Calculated properties

Task: estimate the r²SCAN result for Ce$_2$O$_9$As$_2$ (No. 64).
Answer: energy above the ground-state hull 0.0 meV atom⁻¹, cohesive energy per atom 5.44 eV per atom and crystal density 4.35 g/cc

Task: estimate the r²SCAN result for Ir$_4$ScY$_3$ (No. 123).
Answer: formation energy per atom -0.91 eV per atom

Task: estimate the r2SCAN+rVV10 result for monoclinic TlAgBeBr4 (P21/m).
Answer: normalized first moment of the occupied Br 4p projected density of states about the VBM -2.06 eV

Q: What does HSE give for C$_6$H$_8$Cl$_4$N$_4$Pd (No. 14)?
A: The calculated electronic band gap is 3.09 eV.

Task: estimate the r²SCAN result for IrMgCaGe$_2$ (No. 119).
Answer: imaginary part of the interband dielectric function at 0.5 eV 59, imaginary part of the interband dielectric function at 0.75 eV 39, imaginary part of the interband dielectric function at 1 eV 32, imaginary part of the interband dielectric function at 1.25 eV 17, imaginary part of the interband dielectric function at 1.5 eV 14 and imaginary part of the interband dielectric function at 2 eV 12

Task: estimate the r2SCAN+rVV10 result for GaSeCl (Pmn21).
Answer: effective mass of holes in the b direction 0.97 m0, a-axis hole effective mass 1.7 m0 and m$_h$* along c 3.1 m0

Task: estimate the HSE result for SnCaF$_4$ (No. 123).
Answer: calculated electronic band gap 4.54 eV

Q: What does r2SCAN + spin-orbit coupling give for GaK$_3$Se$_3$ (No. 14)?
A: The valence-band spin-splitting energy is 0.00 meV, the valence-band spin-splitting constant is 0.00 eV Å, the conduction-band spin splitting is 0.00 meV and the conduction-band spin-splitting constant α is 0.00 eV Å.